formula  space group  case  theory  result
tetragonal CsGa2Ir4Si2  I4/mmm, tetragonal  -  r2SCAN+rVV10  formation energy -0.4 eV per atom
rhombohedral Ce2O10UY2  R-3m, rhombohedral  (0001) facet  DFT-r2SCAN  γ_surf 0.9 J/m²
monoclinic Ge4Lu7O20Tl  Pc, monoclinic  (101) facet  DFT-r2SCAN  γ_surf 1.2 J/m²
orthorhombic AsLiO3  Pnna, orthorhombic  -  r2SCAN+rVV10  modulus of rigidity 104 GPa; tensile modulus 254 GPa
orthorhombic Cu3Ga4Ge4Ni8  Amm2, orthorhombic  -  DFT-r2SCAN  net magnetic moment μ 0.0 μB/atom
monoclinic Po2S11Se11W12  Cm, monoclinic  -  r2SCAN+D4  V/N 20 Å3/atom
LiBiF6  R-3  -  HSE06+D3  computed smallest direct gap 5.50 eV; computed band gap with SOC 5.50 eV; ρ 5.19 g/cm³; formation energy with respect to competing phases -100 meV/atom
trigonal GaHf2NTe2  P-3m1, trigonal  (0001) facet  DFT-r2SCAN  γ_surf 0.1 J/m²
monoclinic Mg9O12V2  C2/m, monoclinic  -  DFT-r2SCAN  ρ 3.85 g/cm³; formation energy with respect to competing phases 36 meV/atom; E_coh 5.43 eV per atom
tetragonal AlNiPt2  P4/mmm, tetragonal  -  r2SCAN+rVV10  modulus of rigidity 112 GPa; tensile modulus 290 GPa
triclinic AuLa15O24  P-1, triclinic  -  DFT-HSE06  computed VBM–CBM gap 3.5 eV
rhombohedral C2Hg2Zr3  R-3m, rhombohedral  (0001) facet, slab: large  DFT-r2SCAN  adsorption energy E_ads of F at the r2SCAN level -0.49 eV
monoclinic Cd7Hg8O16Pd  P2_1/c, monoclinic  -  DFT-HSE06  ρ 8.67 g/cm³; formation energy with respect to competing phases 35 meV/atom
monoclinic Ba2BiO6Sb  C2/m, monoclinic  -  DFT-r2SCAN  ρ 7.40 g/cm³; formation energy with respect to competing phases -42 meV/atom; E_coh 4.81 eV per atom
monoclinic CoF12LiMg4  P2_1, monoclinic  (100) facet  DFT-r2SCAN  adsorption energy of CO calculated with this run's functional -0.55 eV; CO bond length after adsorption 1.119 angstrom
NbAu3  I4/mmm  -  DFT-r2SCAN  modulus of rigidity 48 GPa; tensile modulus 132 GPa
orthorhombic Ga16NiO40Sn7  Pmm2, orthorhombic  -  DFT-PBEsol  V/N 12 Å3/atom
tetragonal AsB2Co5  I4/mcm, tetragonal  -  DFT-r2SCAN  K_0 220 GPa
Ca4SnSe4S  C2/m  (201) surface  DFT-r2SCAN  γ_surf 0.4 J/m²
In2V2O7  Fd-3m  (111) surface  DFT-r2SCAN  γ_surf 0.8 J/m²
monoclinic K3S22Sb2Sm5Sr16  Cm, monoclinic  -  r2SCAN+rVV10  formation energy -2.3 eV per atom
orthorhombic MgRuSi  Fdd2, orthorhombic  -  DFT-HSE06  computed VBM–CBM gap 0.7 eV
rhombohedral Al6Cu7O14Sc  R-3, rhombohedral  -  HSEsol  V/N 10 Å3/atom
KP4N7  Pnma  -  DFT-r2SCAN  V/N 12 Å3/atom